Computed values

## MgO (space group Fm-3m), B on Mg's site next to Ga on Mg's site, charge 0, Cs symmetry, local vibrational mode: the 2nd highest of 3
PBEsol at r²SCAN's lattice results
remark: its lab check passed, but had no case like this
harmonic frequency ω: 1043 cm^-1